Simulation summary

[r2SCAN] hexagonal tungsten carbide, P = 7.5 GPa (remark: without LO-TO splitting): highest optical phonon frequency at Γ = 636 cm-1
[PBEsol] rhombohedral TlRbO2 (space group R-3m, rhombohedral) (remark: without LO-TO splitting): highest optical phonon frequency at Γ = 411 cm-1